Computed values

Cu5Zn4 [I4/mmm]
functional: r2SCAN
interband contribution to ε2 at 3 eV: 11
interband contribution to ε2 at 5 eV: 5.3

Sr4InSn3 [Pmm2]
functional: r2SCAN
C11: 70.3 GPa
C12: 19.9 GPa
C13: 18.4 GPa
C22: 65.1 GPa
C23: 16.1 GPa
C33: 69.4 GPa

Y2NiSb [No. 38]
functional: r2SCAN
ρλ along the worst axis: 40.9 ×10⁻¹⁶ Ω m²

AgInP2Se6 [P-31c]
functional: r2SCAN+rVV10
electron effective mass in the ab plane: 0.19 m_0
electron effective mass along [001]: 0.32 m_0

Rb2NaIrO6 [No. 225]
functional: r2SCAN
position of the highest-frequency peak in the oxygen NQR spectrum: 0.698 MHz

dihafnium silicide [No. 189]
functional: r2SCAN
Bader volume averaged over Hf sites: 16.6 Å3
Bader volume averaged over Si sites: 23.4 Å3

Y2Ni3PtGa2 [No. 156]
functional: r2SCAN
intensity reflection coefficient at 450 nm: 50 %
intensity reflection coefficient at 550 nm: 49 %
intensity reflection coefficient at 633 nm: 59 %
intensity reflection coefficient at 650 nm: 60 %

Ba2Ca2BiSbO [No. 107]
functional: r2SCAN+rVV10
principal component of the electric field gradient at the calcium site: -3.39 ×10²¹ V/m²
Ca quadrupolar asymmetry parameter ηQ: 0.01
absolute value of eQV_zz/h at the calcium nucleus: 3.35 MHz
position of the highest-frequency peak in the calcium NQR spectrum: 0.718 MHz
principal component of the electric field gradient at the bismuth site: 7.34 ×10²¹ V/m²
Bi quadrupolar asymmetry parameter ηQ: 0.00

UPuRuPd [No. 216]
functional: r2SCAN
DOS(EF) (with SOC): 0.57 per eV per atom

Y2ScHfAs4 [P2/m]
functional: r2SCAN
unscreened plasma frequency: 4.04 eV
rms band velocity at the Fermi level: 8.00 ×10⁵ m/s
resistivity–mean free path product (ρλ): 24.3 ×10⁻¹⁶ Ω m²
plasma frequency along the direction where it is lowest: 3.98 eV
largest intraband plasma frequency: 4.11 eV
ρλ product along the best axis: 23.6 ×10⁻¹⁶ Ω m²

BaCu2S2 [No. 70]
functional: r2SCAN
mean Bader effective charge QB of Ba: 1.43 e
mean Bader effective charge QB of Cu: 0.42 e
mean Bader effective charge QB of S: -1.14 e

Co3NiRh4 [No. 139]
functional: r2SCAN
g(EF): 0.86 per eV per atom

Na2Sc2PaSe6 [No. 12]
functional: r2SCAN+rVV10
hull distance: 30 meV atom⁻¹
cohesive energy (E_coh): 4.83 eV atom⁻¹
volumetric mass density: 4.93 g/cm^3
formation energy with SOC: -1.759 eV atom⁻¹

Ba2IrPtN [No. 123]
functional: r2SCAN+rVV10
volume-normalized absorption cross section of a small nanosphere in water (400–700 nm): 18 μm²/μm³
volume-normalized absorption cross section of a small nanosphere in water (700–1350 nm): 5.5 μm²/μm³

MnNi6Sn [P-6m2]
functional: r2SCAN
magnetisation μ0M: 0.82 T
spin polarisation at the Fermi level: -50 %

TiIr5Ga4 [P4/mmm]
functional: r2SCAN
number of 3d electrons per titanium atom in filled states: 2.8
occupied Ti 3d band centre relative to EF: -3.71 eV
number of 5d electrons per iridium atom in filled states: 8.1
occupied Ir 5d band centre relative to EF: -3.74 eV
number of 4s electrons per gallium atom in filled states: 1.0
occupied Ga 4s band centre relative to EF: -8.65 eV

SnIr2S5 [P2/m]
functional: r2SCAN+rVV10
G: 34.8 GPa
modulus of elasticity in tension: 86.8 GPa
Poisson ratio (ν): 0.25
volumetric mass density: 7.11 g/cm^3
hydrostatic bulk modulus: 39.2 GPa
AU: 5.2

Ti2BiS [No. 166]
functional: r2SCAN
interband contribution to ε2 at 0.5 eV: 45
interband contribution to ε2 at 0.75 eV: 40
interband contribution to ε2 at 1 eV: 44
interband contribution to ε2 at 1.25 eV: 38
interband contribution to ε2 at 1.5 eV: 28
interband contribution to ε2 at 2 eV: 18

La2Ni2Zn [Cmmm]
functional: r2SCAN
Bader volume averaged over La sites: 23.0 Å3
Bader volume averaged over Ni sites: 18.1 Å3
Bader volume averaged over Zn sites: 24.8 Å3

SrIr3Si2 [No. 74]
functional: r2SCAN
unscreened plasma frequency: 4.31 eV
rms band velocity at the Fermi level: 6.44 ×10⁵ m/s
resistivity–mean free path product (ρλ): 18.7 ×10⁻¹⁶ Ω m²
plasma frequency along the direction where it is lowest: 2.36 eV
largest intraband plasma frequency: 6.60 eV
ρλ product along the best axis: 8.80 ×10⁻¹⁶ Ω m²

BaSr2TiO5 [No. 71]
functional: r2SCAN
number of 5p electrons per barium atom in filled states: 5.9
centre of gravity of the occupied Ba 5p states with respect to the top of the valence band: -10.99 eV
number of 3d electrons per titanium atom in filled states: 2.0
centre of gravity of the occupied Ti 3d states with respect to the top of the valence band: -2.66 eV
number of 2p electrons per oxygen atom in filled states: 5.2
centre of gravity of the occupied O 2p states with respect to the top of the valence band: -1.55 eV

Hf6Cr5Si7 [No. 62]
functional: r2SCAN
magnetic moment: 0.00 Bohr magnetons per atom

CsAg3Cd4F12 [No. 204]
functional: r2SCAN
formation energy: -2.11 eV atom⁻¹

Mn2FeIr [I-4m2]
functional: r2SCAN
formation energy: -0.25 eV atom⁻¹